{"compound": "TaNbN", "space_group": "P4/nmm, no. 129", "method": "DFT (PBE)", "elastic constant C33 [GPa]": 364.4, "elastic constant C44 [GPa]": 87.30}
{"compound": "ordered Hf0.5Zr0.5N", "space_group": "P4/mmm, no. 123", "method": "DFT-LDA", "minimum optical phonon frequency ω_min at the Γ point (imaginary modes negative) [cm^-1]": 180.7}
{"compound": "wurtzite ZnSe", "space_group": "P63mc", "system": "+1% biaxial strain in the (0001) plane", "measured": "unstrained ZnSe (wurtzite, P63mc): a = 4.003, c = 6.54 Å, density 5.26 g/cm³ (300 K)", "method": "DFT (PBEsol)", "cell parameter a [Å]": 4.014, "c [Å]": 6.490, "ρ_calc [g cm⁻³]": 5.294, "average nearest-neighbor distance ⟨dNN⟩ [Å]": 2.446, "shortest Zn–neighbor distance in the first coordination shell [Å]": 2.446, "d_max from Zn to its first coordination shell [Å]": 2.451}
{"compound": "ordered W0.5Mo0.5", "space_group": "Cmmm, no. 65", "system": "biaxial ε∥ = -2.4%, (001) plane", "method": "WC", "average DOS within approximately ±0.2 eV of the Fermi level [states/eV per atom]": 0.551, "E_strained − E_unstrained [meV per atom]": 29.86, "⟨σ∥⟩ (tension positive) [GPa]": -13.14}